First-principles data

GaAs(110) + 4.4 F/nm² (adsorbed on the bare surface), removal of one surface atom as AsF3(g), 1.35 nm² cell / rev-vdW-DF2//r2SCAN+rVV10 (remark: not checked against measurements; a rebuilt layer, which a real surface needn't reach; an upper bound) / E_rem, lowest value among the sites found, any ligands sourced from the surface: 3.62 eV
amorphous In-Ga oxide (In:Ga = 2:1), hydroxyl's O at an O vacancy holding two H (charge +2) / HSE06 ΔSCF on r2SCAN geometries (remark: a learned potential made the glass; some sites include a lasting rearrangement of the glass) / 1σ spread of the O 1s core-level binding-energy shift over 8 sites: 0.40 eV
zinc-blende InP (F-43m), N on P's site next to interstitial H, charge 0, C3v symmetry, local vibrational mode: the 2nd highest of 4, a bend or wag of H across its bond to N, 2-fold degenerate / DFT-r2SCAN / H→D isotope shift of the defect's harmonic vibrational frequency: -237.8 1/cm / harmonic H/D frequency ratio with the defect's H replaced by D: 1.372 / ν_harm(¹⁵N) − ν_harm(¹⁴N) for isotopic substitution of the defect N: -1.2 1/cm
monoclinic HfO2 (P21/c), Ti on Hf's site next to interstitial Li, charge +1 / DFT-r2SCAN (remark: such values missed their lab check, which had only other elements) / initial-state Hf 4f BE shift vs. pristine bulk (one atom, 3.0 Å from defect center): 0.22 eV / initial-state Hf 4f BE shift vs. pristine bulk (one atom, 3.3 Å from defect center): 0.34 eV / initial-state Hf 4f BE shift vs. pristine bulk (one atom, 3.4 Å from defect center): 0.21 eV / initial-state Hf 4f BE shift vs. pristine bulk (one atom, 3.6 Å from defect center): 0.35 eV / initial-state Hf 4f BE shift vs. pristine bulk (one atom, 3.7 Å from defect center): 0.26 eV
F on O's site in amorphous InGaZnO4 of low density (5.24 g/cm³), mean over sites / DD-PBE0 (remark: a learned potential made the glass; not checked against measurements; a lower hop is often missed; one hop doesn't show how mobile it is) / lowest E_m for one F hop, q = +1: 1.33 eV
bare Cu(111) slab, Br atom (in BrGa; bonded to Ga) of reacted GaBr3 (split into BrGa (on Cu) and 2 × Br (on Cu)), coverage 1.14 per nm² / r2SCAN on r2SCAN+rVV10 geometries (remark: other products may be lower; a charge-transfer final state, so the main line may lie higher) / Bader charge of Br with the core hole (hole charge included): 0.08 e / Bader electrons gained by the adsorbate upon core-hole creation (overestimates the charge transfer): 0.84
hydroxylated α-cristobalite SiO2(101) (single silanols, 4.9 OH/nm²), band of the bend of OH bonded to Si (the highest in wavenumber of 3 such; one mode per cell) at the reacting site after the step Si-O-H* + HfCl4 → Si-O-HfCl3* + HCl (earlier: SiCl4 binds at O-H and loses Cl as HCl, then H2O replaces the grafted group's Cl with OH, releasing HCl (three times)), 1.6 nm² cell / DFT-PBEsol (remark: not checked against measurements; the product may have lower forms; rough, from few k-points) / IR intensity per cell summed over both in-plane directions: 110 km/mol
3C-SiC, interstitial molybdenum, in the lowest form on its migration path / DFT-PBEsol (remark: not checked against measurements) / isotropic elastic dipole in charge state 0 (positive for lattice expansion): 24.7 eV